Q: What does RPBE ΔSCF on r2SCAN+rVV10 geometries give for an N atom (in C6H18N3Ti; bonded to 2 C and Ti) of the adsorbed product of the step Ti(NMe2)4 → Ti(NMe2)3* + NMe2* on clean (111) surface of platinum (coverage 0.94 × 10¹⁴ cm⁻²) (remark: its lab check passed, but had no case like this; the program warned about the relaxation's electronic state; the product may have lower forms)?
A: The N 1s binding energy (referenced to the Fermi level, calibrated to one measured line) is 397.76 eV.

Task: estimate the transition-state theory on HSE06-D3(BJ)//r2SCAN+rVV10 with a ωB97M-V cluster correction result for the etch step (*N)2(*NH)SiH + HF(g) → (*N)2(*NH)SiF + H2(g) (HF replacing H) on β-Si3N4(0001) with 6.0 NH2 and 6.0 NH per nm² (1.50 nm² cell) (remark: r2SCAN+rVV10 missed its lab check on barriers).
Answer: log10 of the elementary-step rate constant in s⁻¹ from the adsorbed state at T = 25 °C -18.9, log10 of the elementary-step rate constant in s⁻¹ from the adsorbed state at T = 250 °C -5.2 and log10 of the elementary-step rate constant in s⁻¹ from the adsorbed state at T = 600 °C 2.2

Q: What does rev-vdW-DF2 give for a parallel bilayer of MoSi2N4 midway between AbBcBbA BcCaCcB and AbBcBbA CaAbAaC stacking (at -4% biaxial strain, sites lettered from the bottom, anions in capitals) (remark: not checked against measurements)?
A: The relative energy with respect to AbBcBbA BcCaCcB stacking is 8.27 meV per unit cell and the vdW gap d$_{vdW}$ (atomic plane to atomic plane) is 3.054 Å.

Task: estimate the r2SCAN+rVV10 result for one H2O molecule in CaMgSi$_{2}$O$_{6}$ (amorphous) (static geometry at the minimum-energy site of one simulation cell, centre 2.2 Å from the closest atom of the guest-free glass, closest contact H···O = 1.43 Å) (remark: a learned potential made the glass; for the intact gas, which may also react with the glass).
Answer: overall charge on the molecule by Bader partitioning -0.07 e, longest intramolecular bond length 1.035 Å, maximum atomic displacement of the glass 0.29 Å and glass-network distortion energy ΔE$_{dist}$ 0.47 eV

Q: What does ωB97M-V//r2SCAN+rVV10 give for HNMe2 adsorbed on Si(100)-(2×1), with one Br on each dimer atom (associative (non-dissociative) adsorption at 0.85 nm⁻²) (remark: not checked against measurements)?
A: The adsorption energy, defined as E(adsorbate/surface) − E(surface) − E(free adsorbate) is -0.33 eV.

Task: estimate the B3LYP-D4/C-PCM result for the intermediate in the aqueous cleavage of the Ti-O bond of Ti(OH)2F-OTi(OH)3 (a cluster model of TiO2) by HF with H3O⁺ (3 further explicit waters, etchant at 1 mol/L, its parts already together, a path on which the metal first binds the new group; at this point: with the bond whole and a new group other than water on the metal).
Answer: length of the Ti–O bond to the leaving group 1.875 Å

Q: What does PBEsol on HSE06 geometries give for an N vacancy (charge +3; 0.8 Å into the Al0.25Ga0.75N from the interface at the N face (000-1) of Al0.25Ga0.75N; nearest its centre are Ga at 2.3 Å, Ga at 2.3 Å and Ga at 2.4 Å) in a stack of Al$_{0.25}$Ga$_{0.75}$N capped with Si$_{3}$N$_{4}$ on its polar surfaces (remark: atoms' shifts narrowly missed their lab check; one small model of the interface)?
A: The defect-induced Ga 2p BE shift without final-state effects (mean of 2 atoms 2.3 Å from the defect center) is 1.80 eV, the initial-state Ga 2p BE with the defect minus that without it, for one atom 2.4 Å from the defect center is 1.71 eV, the initial-state Si 2p BE with the defect minus that without it, for one atom 2.4 Å from the defect center is 1.49 eV, the initial-state N 1s BE with the defect minus that without it, for one atom 2.7 Å from the defect center is 1.14 eV, the initial-state N 1s BE with the defect minus that without it, for one atom 2.8 Å from the defect center is 1.22 eV and the initial-state N 1s BE with the defect minus that without it, for one atom 3.0 Å from the defect center is 1.08 eV.

Q: What does harmonic transition-state theory on optB88-vdW//rev-vdW-DF2 give for the reaction cyclo[C(CH2CH3)CH2CH2CHCH]* → EtCpH* + H* on Al/Ru-terminated RuAl(110) (EtCpH: 1-ethylcyclopentadiene) (remark: the same calculation in rev-vdW-DF2 missed its lab check on barriers)?
A: The log₁₀ of the forward rate constant k$_{f}$ (s⁻¹) at 200 °C is 10.9, the log₁₀ of the forward rate constant k$_{f}$ (s⁻¹) at 300 °C is 11.3, the log₁₀ of the forward rate constant k$_{f}$ (s⁻¹) at 400 °C is 11.5 and the log₁₀(k_−1/s⁻¹), reverse step, per site with θ = 1 for each reacting adsorbate, T = 300 °C is 7.1.

Q: What does HSE06 ΔSCF on r2SCAN+rVV10 geometries give for a C atom (bonded to H, 2 C and Pt; one of 3 alike) of intact adsorbed Pt(MeCp)Me3 on clean α-Al$_{2}$O$_{3}$(0001) (coverage 0.73 × 10¹⁴ cm⁻²) (remark: not checked against measurements)?
A: The core-level C 1s binding-energy shift (relative to C bonded to H, 2 C and Pt in gaseous Pt(MeCp)Me3, a mean over 3 such atoms) is -0.01 eV.

Task: estimate the r2SCAN+rVV10 on r2SCAN geometries result for the recoil ejection of SiHCl2 from the surface of H-terminated Si$_{0.5}$Ge$_{0.5}$(100)-(2×1) (one H per dimer atom) after addition of 4.9 HCl per nm² (T = 0 K, supercell area 1.22 nm², outward normal recoil of the whole SiHCl$_{2}$ species, with its Si atom 2.42 Å deeper than the topmost atom and 1 Si–Ge bond to the surface) (remark: not checked against measurements).
Answer: rigid separation energy of neutral SiHCl$_{2}$ from the surface (no atoms relaxed) 2.83 eV

Q: What does HSE06 on r2SCAN geometries give for an O atom (bonded to 1 Ga and 2 Zn; 2.89 Å from the defect) at an O vacancy holding two H (charge 0; as two H on metals; the missing O was bonded to 3 Ga; nearest metals Ga at 2.1 Å, Ga at 2.3 Å, Ga at 2.9 Å, Zn at 3.0 Å and Ga at 3.2 Å) in amorphous oxide with a metal composition of In:Ga:Zn = 1:4:1 (remark: such values missed their lab check; a learned potential made the glass; includes a lasting rearrangement of the glass)?
A: The C_Q(¹⁷O) is 5.03 MHz.

Q: What does r2SCAN+rVV10 give for the band of the skeletal bend at C bonded to Ni, O and Ru (mixed with the skeletal bend at Ni bonded to three C and three Ru; skeletal bend at Ru bonded to C, Ni and 9 Ru; the higher in wavenumber of 2 such; 2 modes per cell) at the reacting site after the step Ni(CO)4 → Ni(CO)3* + CO* on clean (0001) surface of ruthenium (supercell cross-section 1.0 nm²) (remark: the product may have lower forms)?
A: The participation of the named motion in the band is 49 %.

Q: What does rev-vdW-DF2 give for an ordered monolayer of the carboxylic acid C12H25NO2 (R-COOH → RCOO* + H*, R = 11-aminoundecyl, H* on a surface anion) on bare (101) surface of anatase TiO$_{2}$ (grafting density 3.45 molecules/nm², 2 per simulation cell) (remark: this kind of calculation missed its lab check; such changes were mostly too negative)?
A: The change in work function after coating, taken as the vacuum-level step with band bending neglected is -1.08 eV.

Q: What does RPBE//rev-vdW-DF2 give for the surface reaction SiIN(CH$_{3}$)$_{2}$_ads → N(CH$_{3}$)$_{2}$_ads + SiI_ads on Mo$_{5}$Si$_{3}$(110), Si termination (remark: not checked against measurements)?
A: The reaction energy with each species adsorbed separately is -0.24 eV.

Task: estimate the harmonic transition-state theory on optB88-vdW//rev-vdW-DF2 result for the reaction Co(CO)$_{4}$* → Co(CO)$_{3}$* + CO* on Si-terminated CoSi$_{2}$(111) precovered with 5.4 CH$_{3}$ per nm² (cell cross-section 1.12 nm^2) (remark: the same calculation in rev-vdW-DF2 missed its lab check on clean surfaces' barriers; the surface itself rearranges; only an estimate, as no saddle converged; may be too fast, as any rise to the separated fragments isn't counted).
Answer: log₁₀ of the forward rate constant k$_{f}$ (s⁻¹) at 200 °C 9.0, log₁₀ of the forward rate constant k$_{f}$ (s⁻¹) at 300 °C 9.7 and log₁₀ of the forward rate constant k$_{f}$ (s⁻¹) at 400 °C 10.2

Task: estimate the HSE06 on r2SCAN geometries result for AlN:Te (P63mc, [Te] = 1.3×10²¹ cm⁻³, 2.78% of N sites) (neutral dopant superlattice, lattice fixed at the undoped r2SCAN value, C$_{s}$ site, without SOC) (remark: not checked against measurements; the valence band edge is ill-defined).
Answer: theoretical mean energy of the minority-spin Te p level in the gap above the valence band edge 0.64 eV, theoretical E$_{min}$ − E$_{VBM}$ of the minority-spin Te p in-gap band 0.22 eV, theoretical upper edge of the minority-spin tellurium p level in the band gap above the valence-band maximum 1.12 eV, occupation of the Te p level in the gap, minority spin 100 % and share on Te of the minority-spin Te p level in the gap 43 %